Sc₃Ir₃Ge₂Si (space group P6̄2m), 193Ir Mössbauer effect by r2SCAN -> Ir quadrupole splitting 1.58 mm/s, principal EFG component Vzz at the Ir site 10.2 ×10²¹ V/m², asymmetry parameter η of the Ir EFG tensor 0.16
Ir₂MoIn (space group P4/mmm), 193Ir Mössbauer effect by r2SCAN -> Ir quadrupole splitting 1.93 mm/s, principal EFG component Vzz at the Ir site 12.5 ×10²¹ V/m², asymmetry parameter η of the Ir EFG tensor 0.00
ScRhIr₂B (space group P4/mmm), 193Ir Mössbauer effect by r2SCAN -> Ir quadrupole splitting -2.42 mm/s, principal EFG component Vzz at the Ir site -15.4 ×10²¹ V/m², asymmetry parameter η of the Ir EFG tensor 0.30
Y₂IrSe (space group R3̄m), 193Ir Mössbauer effect by r2SCAN -> Ir quadrupole splitting 0.59 mm/s, principal EFG component Vzz at the Ir site 3.83 ×10²¹ V/m², asymmetry parameter η of the Ir EFG tensor 0.00
YIrH₆ (space group R3̄m), 193Ir Mössbauer effect by r2SCAN -> Ir quadrupole splitting 0.09 mm/s, principal EFG component Vzz at the Ir site 0.60 ×10²¹ V/m², asymmetry parameter η of the Ir EFG tensor 0.00
BaAuSn (space group Imm2), 197Au Mössbauer effect by r2SCAN -> Au quadrupole splitting 5.06 mm/s, principal EFG component Vzz at the Au site 47.6 ×10²¹ V/m², asymmetry parameter η of the Au EFG tensor 0.12
GdY₂PtAu₂In₃ (space group Amm2), 197Au Mössbauer effect by r2SCAN -> Au quadrupole splitting 2.88 mm/s, principal EFG component Vzz at the Au site 27.1 ×10²¹ V/m², asymmetry parameter η of the Au EFG tensor 0.01
SrAuAl₃ (space group I4mm), 197Au Mössbauer effect by r2SCAN -> Au quadrupole splitting -0.77 mm/s, principal EFG component Vzz at the Au site -7.27 ×10²¹ V/m², asymmetry parameter η of the Au EFG tensor 0.00
LaIrGa₂ (space group P2₁/m), 193Ir Mössbauer effect by r2SCAN -> Ir quadrupole splitting 3.57 mm/s, principal EFG component Vzz at the Ir site 21.9 ×10²¹ V/m², asymmetry parameter η of the Ir EFG tensor 0.60
Ba₄IrGa₃ (space group Pmm2), 193Ir Mössbauer effect by r2SCAN -> Ir quadrupole splitting 2.95 mm/s, principal EFG component Vzz at the Ir site 17.3 ×10²¹ V/m², asymmetry parameter η of the Ir EFG tensor 0.83
MgIrGa (space group P6̄m2), 193Ir Mössbauer effect by r2SCAN -> Ir quadrupole splitting -1.52 mm/s, principal EFG component Vzz at the Ir site -9.83 ×10²¹ V/m², asymmetry parameter η of the Ir EFG tensor 0.00
MgPtAu (space group Cmcm), 197Au Mössbauer effect by r2SCAN -> Au quadrupole splitting 1.47 mm/s, principal EFG component Vzz at the Au site 12.2 ×10²¹ V/m², asymmetry parameter η of the Au EFG tensor 0.92
MgIrSn₃ (space group C2/m), 193Ir Mössbauer effect by r2SCAN -> Ir quadrupole splitting 1.15 mm/s, principal EFG component Vzz at the Ir site 7.09 ×10²¹ V/m², asymmetry parameter η of the Ir EFG tensor 0.54
AgAuS₃ (space group P2₁/c), 197Au Mössbauer effect by r2SCAN -> Au quadrupole splitting -5.24 mm/s, principal EFG component Vzz at the Au site -49.2 ×10²¹ V/m², asymmetry parameter η of the Au EFG tensor 0.17
NbAuZn₄ (space group P6/mmm), 197Au Mössbauer effect by r2SCAN -> Au quadrupole splitting -2.91 mm/s, principal EFG component Vzz at the Au site -27.5 ×10²¹ V/m², asymmetry parameter η of the Au EFG tensor 0.00
V₂Co₂Ir₂ZnAl (space group P4̄m2), 193Ir Mössbauer effect by r2SCAN -> Ir quadrupole splitting 0.35 mm/s, principal EFG component Vzz at the Ir site 2.24 ×10²¹ V/m², asymmetry parameter η of the Ir EFG tensor 0.14
Sr₂NiIrO₆ (space group Fm3̄m), 193Ir Mössbauer effect by r2SCAN -> Ir quadrupole splitting 0.18 mm/s, principal EFG component Vzz at the Ir site 1.19 ×10²¹ V/m², asymmetry parameter η of the Ir EFG tensor 0.00
AgAu₄Zn₄ (space group I4/m), 197Au Mössbauer effect by r2SCAN -> Au quadrupole splitting 0.55 mm/s, principal EFG component Vzz at the Au site 5.02 ×10²¹ V/m², asymmetry parameter η of the Au EFG tensor 0.40
La2Rh3Ir (space group R-3m), 193Ir Mössbauer spectrum by r2SCAN -> Ir quadrupole splitting -3.78 mm/s, principal EFG component Vzz at the Ir site -24.5 ×10²¹ V/m², asymmetry parameter η of the Ir EFG tensor 0.00
Ba3PdAu (space group C2/m), 197Au Mössbauer spectrum by r2SCAN -> Au quadrupole splitting -0.66 mm/s, principal EFG component Vzz at the Au site -6.21 ×10²¹ V/m², asymmetry parameter η of the Au EFG tensor 0.21
IrPTe (space group Pbca), 193Ir Mössbauer effect by r2SCAN -> Ir quadrupole splitting -1.49 mm/s, principal EFG component Vzz at the Ir site -8.53 ×10²¹ V/m², asymmetry parameter η of the Ir EFG tensor 0.93
Hf₃Rh₂Ir (space group P3̄m1), 193Ir Mössbauer effect by r2SCAN -> Ir quadrupole splitting 0.13 mm/s, principal EFG component Vzz at the Ir site 0.87 ×10²¹ V/m², asymmetry parameter η of the Ir EFG tensor 0.00
BaIrIn₃ (space group I4mm), 193Ir Mössbauer effect by r2SCAN -> Ir quadrupole splitting 0.43 mm/s, principal EFG component Vzz at the Ir site 2.76 ×10²¹ V/m², asymmetry parameter η of the Ir EFG tensor 0.00
Y₆AuSe₅ (space group C2/m), 197Au Mössbauer effect by r2SCAN -> Au quadrupole splitting 0.43 mm/s, principal EFG component Vzz at the Au site 3.93 ×10²¹ V/m², asymmetry parameter η of the Au EFG tensor 0.46
Ba3Ir2Ga4 (space group C2/m), 193Ir Mössbauer spectrum by r2SCAN -> Ir quadrupole splitting 2.02 mm/s, principal EFG component Vzz at the Ir site 12.2 ×10²¹ V/m², asymmetry parameter η of the Ir EFG tensor 0.66
Zr5Ru4Au (space group P4/mmm), 197Au Mössbauer spectrum by r2SCAN -> Au quadrupole splitting 0.24 mm/s, principal EFG component Vzz at the Au site 2.24 ×10²¹ V/m², asymmetry parameter η of the Au EFG tensor 0.00
Ni₃AuAs₈ (space group R3̄), 197Au Mössbauer effect by r2SCAN -> Au quadrupole splitting -0.08 mm/s, principal EFG component Vzz at the Au site -0.71 ×10²¹ V/m², asymmetry parameter η of the Au EFG tensor 0.00
Ir₂CrAl (space group I4/mmm), 193Ir Mössbauer effect by r2SCAN -> Ir quadrupole splitting 2.73 mm/s, principal EFG component Vzz at the Ir site 17.7 ×10²¹ V/m², asymmetry parameter η of the Ir EFG tensor 0.01
IrBr2Cl (space group C2/m), 193Ir Mössbauer spectrum by r²SCAN+rVV10 -> Ir quadrupole splitting 0.52 mm/s, principal EFG component Vzz at the Ir site 3.35 ×10²¹ V/m², asymmetry parameter η of the Ir EFG tensor 0.19
BaSrAuN (space group Cmcm), 197Au Mössbauer effect by r²SCAN+rVV10 -> Au quadrupole splitting -0.86 mm/s, principal EFG component Vzz at the Au site -7.61 ×10²¹ V/m², asymmetry parameter η of the Au EFG tensor 0.64
double perovskite Ca₂MgIrO₆, 193Ir Mössbauer effect by r2SCAN -> Ir quadrupole splitting -0.29 mm/s
CaYCuAu (space group Amm2), 197Au Mössbauer effect by r2SCAN -> Au quadrupole splitting 1.76 mm/s, principal EFG component Vzz at the Au site 16.6 ×10²¹ V/m², asymmetry parameter η of the Au EFG tensor 0.00